BaTiTeO6 [P-31c, No. 163], Va_O by the study of a defect in HSE06 (with r2SCAN's lattice and size correction) -> ΔE between deepest V_anion level and nearest band edge (HSE06) 1.90 eV, donor level below the CBM (HSE06) 1.90 eV
NiHfS2 [P3m1, No. 156], neutral Va_S, S-rich by r²SCAN -> defect formation enthalpy ΔH_f 3.46 eV